When an unsupported 1.11-nm-thick nanosheet with (111) faces, made of Ir (space group No. 225) (slab of 5 atomic layers, ordered F adlayer (7.8 atoms/nm²) on the top surface, 300 K, transport along [10-1]) is calculated with PBEsol on rescaled r²SCAN geometries (remark: not checked against measurements), the width-normalised Sharvin conductance G<sub>Sh</sub>/W is 21.5 G₀/nm, the area-specific ballistic conductance G<sub>bal</sub>/A is 1.51 ×10¹⁵ S/m², the ballistic conductance per unit area relative to bulk is 0.737, the relative conductivity σ/σ<sub>bulk</sub> (constant-τ approximation, same τ for both) is 0.495 and the ballistic conductance relative to the clean film along the same crystal direction is 0.815.
When the reaction CF3COOH → C2O2F3* + H* on amorphous Si3N4 with 4.3 NH2 and 4.3 NH per nm² (1.16 nm² cell, gas at 10 Pa) is calculated with transition-state theory on rev-vdW-DF2//r²SCAN+rVV10 (remark: this method missed its lab check on sticking probabilities; its edge-sharing tetrahedra may be unusually reactive; no saddle was found; one patch of a glass that a learned potential made; the product can fall back, so it assumes a further step that takes 1 s; the slab has a lower form), the log10 of the net rate per site in s⁻¹ at 150 °C, ignoring competing reactions is 1.7, the log10 of the net rate per site in s⁻¹ at 250 °C, ignoring competing reactions is -1.3, the log10 of the net rate per site in s⁻¹ at 350 °C, ignoring competing reactions is -3.3 and the log10 of the net rate per site in s⁻¹ at 450 °C, ignoring competing reactions is -4.7.
When a surface Mo atom (bonded to 10 Mo, and to 2 C of the adsorbate; level with the adsorbate-free surface's top heavy atom) beside intact adsorbed W(CO)6 on adsorbate-free Mo(110) (at a coverage of 0.89/nm²) is calculated with r²SCAN on r²SCAN+rVV10 geometries (remark: partly dissociated, with a bond stretched by over 18%), the Bader effective charge of molybdenum in the ground state is 0.33 e and the net Bader charge of the core-ionized molybdenum atom, core-hole charge included is -0.14 e.
We ran LAK on r²SCAN geometries on an O atom (bonded to 1 In and 3 Zn at 1.97 to 2.14 Å) in In-Ga-Zn oxide (amorphous, 2:1:3 metal atomic ratio) (defect-free quenched configuration #2) (remark: such values missed their lab check; a learned potential made the glass; the sign means little, as η is near 1) and found that its C_Q(¹⁷O) is 2.56 MHz.
We ran DFT-PBEsol on the band of the symmetric C-H stretch of CH2 bonded to C and Si (one mode per cell) at the reacting site after the step O-H* + Si(nPr)(OMe)3 → O-Si(nPr)(OMe)2* + MeOH on amorphous SiO2 with 4.1 OH per nm² (1.5 nm² cell) (remark: such values missed their lab check in r2SCAN+rVV10; one small patch, and a learned potential made the glass; the product may have lower forms) and found that its harmonic vibrational frequency is 2925 cm⁻¹.
We ran ωB97M-V//ωB97X-D3(BJ) on the dissociative attachment process e + SiO<sub>2</sub> → O + SiO⁻ in the gas phase (remark: not checked against measurements) and found that its 0 K thermochemical threshold energy is 4.24 eV.
When an In atom (bonded to 5 O at 2.07 to 2.27 Å) (the higher in coupling of 2 such) in amorphous indium zinc oxide with an atomic In:Zn ratio of 5:1 (defect-free quenched configuration #2) is calculated with LAK on r²SCAN geometries (remark: such values missed their lab check, which had only other elements; a learned potential made the glass), the quadrupole coupling constant C_Q of ¹¹⁵In is 274 MHz.
When the SiF<sub>3</sub>-CH<sub>3</sub> + H<sub>2</sub>O<sub>2</sub> reaction in water (Si–C bond oxidation, low-k OSG cluster model) (explicit solvation by 3 extra waters, 1 molar etchant, oxidation in more than one elementary step) is calculated with ωB97M-V/C-PCM//B3LYP-D4 (remark: this method missed its lab check; probably too high, as this functional overestimates saddles with a long O-O bond), the Gibbs energy of the second transition state relative to the separated reactants (C-O forms, Si-C breaks and O-O breaks, 25 °C) is 142.0 kJ/mol.
When bis(cyclopentadienyl)ruthenium adsorbed on OH-terminated amorphous TiO<sub>2</sub> (4.1 OH nm⁻²) (cell footprint 1.46 nm², gas pressure set to 10 Pa) is calculated with transition-state theory on r²SCAN+rVV10 (remark: not checked against measurements; one patch of a glass that a learned potential made), the log10 of the fractional coverage of physisorbed or chemisorbed intact molecules in equilibrium with the gas at 250 °C, not counting reactions is -3.2.
When polar orthorhombic (Pca21) HfO<sub>2</sub> with Ce on 6.25% of the cation sites (fully relaxed (zero stress), one Hf<sub>30</sub>Ce<sub>2</sub>O<sub>64</sub> SQS realization, single ferroelectric domain, Voigt axes 1 ∥ long lattice vector and 3 ∥ P counted from fluorite) is calculated with DFT-HSE06 (remark: not checked against measurements), the elastic constant C<sub>44</sub> is 96 GPa, the elastic constant C<sub>55</sub> is 86 GPa and the elastic constant C<sub>66</sub> is 128 GPa.
We ran harmonic transition-state theory on rev-vdW-DF2 on the reaction Ti(HN(CH3)2)(NH)* → Ti(NH)* + HN(CH3)2* on N/Ti-terminated TiN(100) (remark: this method missed its lab check on barriers) and found that its log10(k<sub>f</sub>/s⁻¹) at 200 °C is 2.9, its log10(k<sub>f</sub>/s⁻¹) at 300 °C is 4.5, its log10(k<sub>f</sub>/s⁻¹) at 400 °C is 5.7 and its log10 of the reverse rate coefficient in s⁻¹ per surface site at 300 °C, for unit coverages of the reacting species is 8.6.
We ran PBEsol (partly with r²SCAN force constants) + T-matrix on Br on O's site in MgO (space group Fm-3m) (charge +1) (remark: not checked against measurements; the defect's scattering is probably a little low; a weak resonance can come from the cell's size) and found that its phonon-scattering resonance frequency f<sub>res</sub> is 4.9 THz.
When the gas-phase dissociative ionization e⁻ + InCl2(NMe3) → InCl(NMe3) + Cl⁺ + 2 e⁻ is calculated with ωB97M-V//ωB97X-D3(BJ) (remark: not checked against measurements), the 0 K thermochemical threshold energy is 15.42 eV.
We ran r²SCAN on r²SCAN+rVV10 geometries on a free-standing fluorite-type CeO<sub>2</sub> (Fm-3m) nanosheet with (100) faces and 6 cation layers (H<sub>2</sub>O coverage of 2 per 29 Å² on each side) (remark: not checked against measurements; sensitive to the arrangement of H) and found that its absolute difference in E<sub>vac</sub> between the top and bottom surfaces is 0.00 eV.
When *CHCC → *CCC + *H over Ru(10-15) is calculated with r²SCAN+rVV10//rev-vdW-DF2 (remark: not checked against measurements), the energy of reaction with all species adsorbed separately is 0.29 eV.
We ran harmonic transition-state theory on rev-vdW-DF2 on the loss of one O atom from adsorbed CO<sub>2</sub> to the Al/Rh-terminated RhAl(110) surface, leaving CO* and O* (remark: this method missed its lab check on barriers) and found that its log10(k<sub>f</sub>/s⁻¹) at 200 °C is 9.4, its log10(k<sub>f</sub>/s⁻¹) at 300 °C is 10.1, its log10(k<sub>f</sub>/s⁻¹) at 400 °C is 10.6, its log10 of the reverse rate coefficient in s⁻¹ per surface site at 300 °C, for unit coverages of the reacting species is -1.4 and its log10 of the reactive sticking coefficient at 300 °C is -2.0.
When the reaction GeCl2(g) + Cl* → GeCl3* (insertion in a surface bond) at a surface Si atom on Cl-terminated Si(110) (lateral cell area of 1.25 nm²) is calculated with r²SCAN+rVV10 (remark: includes the strain of a crowded layer), the new Ge-Si bond length in the product is 2.66 Å and the new Ge-Cl bond length in the product is 2.15 Å.
When a nearest-neighbor Sn<sub>In</sub>–N<sub>O</sub> pair in ZnGaInO<sub>4</sub> (space group No. 10) (ordered cation sublattice, most stable configuration taken separately for each charge state) is calculated with DD-r²SCAN (remark: the pair may not be bound; not checked against measurements), the relaxation volume of the defect with charge +1, electron chemical potential at the VBM is 2.9 Å³ and the relaxation volume of the defect with charge +1, electron chemical potential at the CBM is 6.6 Å³.
We ran r²SCAN-D4//PBE0-D3(BJ) on the gas-phase reaction GaH2(NHMe) → GaH + MeNH2 (remark: not checked against measurements) and found that its molar enthalpy of reaction, Δ_rH_m, at 298 K is 135.0 kJ/mol.
When Ru diffusion via vacancies in ZrC (space group No. 225) (on the C sublattice, in a pair with one C vacancy) is calculated with RPBE on r²SCAN geometries (remark: the same calculation in r2SCAN missed its lab check), the diffusion activation energy at constant vacancy concentration is 1.51 eV.
When the gas-phase dissociative ionization e⁻ + BMe2(NH3) → BMe2 + NH3⁺ + 2 e⁻ is calculated with r²SCAN-D4//ωB97X-D3(BJ) (remark: not checked against measurements), the 0 K thermochemical threshold energy is 10.78 eV.
When a Ru atom (bonded to 7 C) of intact adsorbed tricarbonyl(1,3-cyclohexadiene)ruthenium on hydroxylated monoclinic HfO2(-111), with 2.3 terminal OH and 2.3 bridging OH per nm² (coverage 0.76 per nm²) is calculated with HSE06 ΔSCF on r²SCAN+rVV10 geometries (remark: not checked against measurements; less sure for a transition metal in a compound), the core-level Ru 3d5/2 binding-energy shift (relative to Ru bonded to 7 C in gaseous Ru(chd)(CO)3) is -0.18 eV.
We ran LAK on r²SCAN geometries on an O atom (bonded to 2 In, 1 Ga and 1 Zn; 2.64 Å from the defect) at an O vacancy holding one H (charge +1; as H on metal; the missing O was bonded to 3 In and 1 Ga; nearest metals Ga at 1.7 Å, In at 2.3 Å, In at 2.6 Å, In at 2.7 Å and In at 3.3 Å) in In-Ga-Zn oxide (amorphous, 3:1:1 metal atomic ratio) (remark: such values missed their lab check; a learned potential made the glass; the sign means little, as η is near 1) and found that its C_Q(¹⁷O) is -1.15 MHz.
We ran CCSD(T)//ωB97X-D3(BJ) on gaseous SiF3O (name: trifluorosiloxy radical) (remark: not checked against measurements) and found that its vertical ionisation energy (VIE) is 13.77 eV, its vertical electron affinity EA_v is 3.73 eV, its AEA is 4.47 eV and its vertical detachment energy (VDE) of the anion is 5.25 eV.
When wurtzite GaN with Y on 16.7% of the cation sites (stress-free, one quasi-random Ga40Y8N48 cell) is calculated with DFT-HSE06 (remark: the same calculation in r2SCAN+rVV10 missed its lab check), the basal-plane high-frequency permittivity ε<sub>∞</sub>,11, 3 ∥ c is 5.37 and the ε<sub>∞</sub>,∥ is 5.47.
We ran PBEsol + Boltzmann transport on alpha-AlTi<sub>3</sub>C<sub>2</sub> (remark: the same calculation in r2SCAN missed its lab check) and found that its ρ<sub>ph</sub> along the a axis at 373 K is 15.9 μΩ·cm, its phonon-limited electrical resistivity along c at 373 K is 81.5 μΩ·cm and its direction-averaged phonon-limited resistivity at 373 K is 21.7 μΩ·cm.
When the reaction As-As + H2O → As-OH + H-As of one molecule with one As-As bond in amorphous As2Se3 (at one 2.48 Å bond picked as typical, with the attacked As bonded to 2 Se and 1 As, and the leaving As to 2 Se and 1 As at angles of 87° and 88° to the bond) is calculated with PBE0-D3(BJ) on r²SCAN+rVV10 geometries (remark: not checked against measurements; a learned potential made the glass), the pre-reaction complex (PRC) formation energy from the free gas molecule and the empty glass host is -0.45 eV.
When the reaction 4 Cu(s) + O2(g) → 2 Cu2O(s) is calculated with rev-vdW-DF2 (remark: not checked against measurements), the ΔE<sub>el</sub> for the reaction is -2.82 eV, the Gibbs reaction energy at 200 °C, all gases at 1 bar each is -2.08 eV, the Gibbs reaction energy at 300 °C, all gases at 1 bar each is -1.93 eV and the Gibbs reaction energy at 400 °C, all gases at 1 bar each is -1.79 eV.
When the aqueous cleavage of the Si-O bond of SiF3-OAs(OH)2 (a cluster model of arsenic-doped oxide) by acid hydrolysis with H3O⁺ (1 M etchant, 3 more waters treated explicitly, associative channel) is calculated with ωB97M-V/C-PCM//B3LYP-D4 (remark: this method missed its lab check; probably too high, as the hydronium must stay beside the bond), the free energy of the pre-reaction complex with respect to the isolated reactants at 25 °C is 40.2 kJ/mol, the first transition-state free energy referenced to the reactants at infinite separation (silicon–oxygen bond formation, 25 °C) is 52.4 kJ/mol, the relative Gibbs energy of intermediate 1 (adduct, 25 °C, separated reactants = 0) is 47.8 kJ/mol, the ΔG‡(TS2, H transfer) measured from the separated reactants at 25 °C is 72.7 kJ/mol, the ΔG of the second intermediate vs. separated reactants (adduct, 25 °C) is 73.3 kJ/mol and the Gibbs energy ΔG at 25 °C of the third intermediate (an adduct) referenced to infinitely separated reactants is 55.1 kJ/mol.
When gaseous BF(NH2) (name: amidofluoroboron) is calculated with ωB97M-V//ωB97X-D3(BJ), the cation relaxation energy (E<sub>relaxed</sub> − E<sub>neutral</sub> geometry) is -1.62 eV and the energy of the relaxed anion relative to the anion at the neutral geometry is -0.23 eV.
When a surface Al atom (bonded to 3 N, and to F of the adsorbate; 0.1 Å below the adsorbate-free surface's top heavy atom) beside intact adsorbed SF6 on clean AlN(10-10) slab (at a coverage of 1.08/nm²) is calculated with r²SCAN+rVV10 (remark: at best metastable, as a reacted form is lower), the minimum Al–N bond length is 1.77 Å, the distance from Al to its farthest bonded N neighbor is 1.85 Å and the surface–adsorbate Al–F bond length is 2.13 Å.
We ran rev-vdW-DF2 on C<sub>2</sub>H<sub>4</sub> adsorbed on the Al-terminated θ-CuAl<sub>2</sub>(001) surface (remark: this method missed its lab check on binding energies) and found that its ΔG<sub>ads</sub> (harmonic approximation, 200 °C, 10 Pa) is 0.03 eV, its ΔG<sub>ads</sub> (harmonic approximation, 300 °C, 10 Pa) is 0.28 eV and its ΔG<sub>ads</sub> (harmonic approximation, 400 °C, 10 Pa) is 0.53 eV.